compound	space group	system	theory	Seebeck coefficient at 300 K (doping 1e+18 per cm³) [μV/K]	Seebeck coefficient at 300 K (doping 1e+19 per cm³) [μV/K]	Seebeck coefficient at 300 K (doping 1e+20 per cm³) [μV/K]	Seebeck coefficient at 300 K (doping 1e+21 per cm³) [μV/K]
CdS	P63mc	hole transport	HSE06 + SOC	564	368	188	59